| crystal | case | theory | isotropic part of the ¹⁷O hyperfine tensor [MHz] | axial component of the ¹⁷O hyperfine tensor, (A∥ − A_iso)/2 [MHz] | electric quadrupole interaction constant eQV_zz/h of O-17 [MHz] | asymmetry parameter η | atomic spin population (Voronoi partitioning) [electrons] | l = 0 projected spin population in the atom's PAW sphere [electrons] |
|---|---|---|---|---|---|---|---|---|
| monoclinic hafnium oxide | (N_O–In_Hf) defect complex, charge +1, spin 1/2, on the O site with 3 Hf at a mean 2.08 Å, about C1 symmetry, nucleus: O with 3 Hf at 2.05 to 2.11 Å, 2.7 Å from the atom with the most spin | HSE06 | -9.32 | -4.93 | -0.97 | 0.61 | 0.027 | 0.001 |
| α-alumina | Cd_Al defect, charge 0, spin 1/2, about C1 symmetry, nucleus: O with 3 Al at 1.83 to 1.97 Å and 1 Cd at 2.03 Å, 4.11 Å from the atom with the most spin | HSE06 | -28.9 | -38.3 | -4.46 | 0.62 | 0.221 | 0.005 |